RbNa2BN2 (No. 139) / PET-MAD-S 1.6 (machine-learned potential) / bulk modulus B: 45 GPa
VMoPtNi (No. 47) / r2SCAN / DOS within ~0.2 eV of E_F: 0.874 states/eV per atom / Fermi velocity averaged over the Fermi surface: 3.208 10⁵ m/s / direction-averaged ω_p: 5.349 eV / ρ_0λ averaged over transport directions: 8.487 10⁻¹⁶ Ω m²
NiCuAl (Cmcm), +2.4% biaxial strain in the (010) plane / r2SCAN (remark: without LO-TO splitting) / highest Γ-point phonon frequency: 346 cm⁻¹
LaBiRuAlO6 (R3), at 12 GPa / PBEsol (remark: without LO-TO splitting) / highest Γ-point phonon frequency: 770 cm⁻¹
Ta3NbCr8 (No. 115) / PBEsol / speed of sound (longitudinal, polycrystalline): 5.814 km/s / polycrystalline transverse sound velocity: 2.736 km/s / Debye characteristic temperature from elastic data: 385.4 K
CrAl5 (No. 182) / PET-OMAD-S (machine-learned potential) (remark: without LO-TO splitting) / highest Γ-point phonon frequency: 407 cm⁻¹
SrOs2O6 (P-31m) / BEEF-vdW / volume: 14.5 A^3/atom
MoSi2-type AlAu2 (I4/mmm) / r2SCAN / DOS within ~0.2 eV of E_F: 0.225 states/eV per atom / Fermi velocity averaged over the Fermi surface: 12.25 10⁵ m/s
BaB2HfO6 (R-3) / PBEsol (remark: without LO-TO splitting) / highest Γ-point phonon frequency: 1249 cm⁻¹
Zn2PBr (No. 122) / PBEsol (remark: doubtful: two programs disagree under PBEsol) / optical birefringence (extraordinary minus ordinary): 0.046
SrMgCd5 (I-4m2) / PET-MAD-S 1.6 (machine-learned potential) / E_f: -0.25 eV/atom
double perovskite barium indium tantalate / PET-OMat-S (machine-learned potential) (remark: without LO-TO splitting) / highest Γ-point phonon frequency: 779 cm⁻¹
SrBi2HfO6 (No. 146), at 9 GPa / r2SCAN / lowest optical-branch frequency at the BZ center (negative for an imaginary mode): 93.56 cm⁻¹
Ag2GeSe2Te (No. 36) / PBEsol / E_f: -0.10 eV/atom
Ta3Mg (No. 123) / GAM (remark: without LO-TO splitting) / highest Γ-point phonon frequency: 316 cm⁻¹
TaNbPd4 (C2/m) / HSE06 / volume: 15.5 A^3/atom
BiN2F5 (No. 71) / LDA (remark: doubtful: it relaxed to a cell whose proportions differ from the given one's by over 8%) / volume: 15.2 A^3/atom
delafossite PdCoO2 (No. 166), +0.8% biaxial strain in the (10-10) plane / PBEsol+DMFT / long-time d-shell moment in the paramagnet (maximum over sites): 0.094 μ_B / largest instantaneous d-shell magnetic moment: 1.035 μ_B / quasiparticle mass enhancement: 1.259
CaMgBiI (No. 166) / r2SCAN+D3(BJ) / electron effective mass m*: 0.37 m₀
VIr2Ga (No. 225) / r2SCAN / volume: 14.1 A^3/atom
SiO2 (silica) (No. 20), +1.5% uniaxial strain along [001] / PET-MAD-S 1.6 (machine-learned potential) / ΔE vs. the undeformed cell: 0.662 meV per atom / uniaxial normal stress (compression negative): 0.841 GPa
RbNaZn2P2 (No. 164) / r2SCAN / E_f: -0.55 eV/atom
Ti4WRu3 (P4/mmm) / PBEsol (remark: without LO-TO splitting) / highest Γ-point phonon frequency: 364 cm⁻¹
KNa2Au3BiSb (No. 160) / HSE06 / calculated E_gap: 0.44 eV